First-principles data

crystal  case  theory  shift of the vacuum level from the unmodified surface (against the potential deep in the slab) [eV]
GaN (10-10) slab with every top Ga bonded to one NH2 and every top N to one H, after swapping 6.1 NH2/nm² for Cl  surface area of 0.99 nm² per cell  r2SCAN+rVV10  2.35